1. trigonal In₃AlGa₂Sb₆ (space group P31m): PBEsol0 (remark: doubtful: it includes the strain energy of another functional's geometry) energy of mixing from InGaSb2 and InAlSb2 in the P3m1 structure -0.285 meV/atom